First-principles data

When Mg_C in 4H-carborundum [P63mc] (4H polytype, quasi-cubic (k) C site, charge +4, Mg relaxed off the site, like an interstitial beside a vacancy, no free-carrier scattering, averaged over directions) is calculated with HSE06 (partly with r²SCAN force constants) + T-matrix and Boltzmann transport (remark: the same calculation in r2SCAN missed its lab check on dopants that give free carriers; the defect's scattering is probably a little low; from a small supercell, whose images affect the defect strongly; rough, as an atom is too loosely held to be harmonic), the k_L (300 K, defect conc. 1e17 cm⁻³) is 466 W/mK, the κ_L at room temperature with 1 × 10¹⁸ defects/cm³ is 440 W/mK, the lattice thermal conductivity κ_l (300 K, 1e19 defects/cm³) is 333 W/mK and the κ_L at room temperature with 1 × 10²⁰ defects/cm³ is 136 W/mK.

We ran PBEsol (partly with r²SCAN force constants) + T-matrix and Boltzmann transport on interstitial Mg in bixbyite In2O3 [Ia-3] (charge +2, no free-carrier scattering) (remark: the same calculation in r2SCAN missed its lab check on dopants that give free carriers; the defect's scattering is probably a little low) and found that its k_L (300 K, defect conc. 1e17 cm⁻³) is 12.8 W/mK, its κ_L at room temperature with 1 × 10¹⁸ defects/cm³ is 12.8 W/mK, its lattice thermal conductivity κ_l (300 K, 1e19 defects/cm³) is 12.5 W/mK, its κ_L at room temperature with 1 × 10²⁰ defects/cm³ is 10.9 W/mK and its lattice thermal conductivity κ_L (300 K, 1e21 defects/cm³) is 7.14 W/mK.

When C_i in AlN (aluminium nitride) (charge +2, no free-carrier scattering, averaged over directions) is calculated with r²SCAN + T-matrix and Boltzmann transport (remark: this method missed its lab check on dopants that give free carriers; the defect's scattering is probably a little low), the k_L (300 K, defect conc. 1e17 cm⁻³) is 343 W/mK, the κ_L at room temperature with 1 × 10¹⁸ defects/cm³ is 328 W/mK, the lattice thermal conductivity κ_l (300 K, 1e19 defects/cm³) is 251 W/mK, the κ_L at room temperature with 1 × 10²⁰ defects/cm³ is 113 W/mK and the lattice thermal conductivity κ_L (300 K, 1e21 defects/cm³) is 34.8 W/mK.

We ran HSE06 (partly with r²SCAN force constants) + T-matrix and Boltzmann transport on F_O in α-aluminum(III) oxide [R-3c] (charge -1, F relaxed off the site, like an interstitial beside a vacancy, no free-carrier scattering, averaged over directions) (remark: the same calculation in r2SCAN missed its lab check on dopants that give free carriers; the defect's scattering is probably a little low) and found that its k_L (300 K, defect conc. 1e17 cm⁻³) is 37.3 W/mK, its κ_L at room temperature with 1 × 10¹⁸ defects/cm³ is 37.1 W/mK, its lattice thermal conductivity κ_l (300 K, 1e19 defects/cm³) is 35.1 W/mK, its κ_L at room temperature with 1 × 10²⁰ defects/cm³ is 25.0 W/mK and its lattice thermal conductivity κ_L (300 K, 1e21 defects/cm³) is 10.6 W/mK.